{"formula": "ZrAlB4", "sg": "No. 191", "xc": "DFT (r2SCAN)", "volume-normalised absorption cross-section of a small spherical particle in water over 400–700 nm [μm²/μm³]": 14, "volume-normalised absorption cross-section of a small spherical particle in water over 700–1350 nm [μm²/μm³]": 7.1}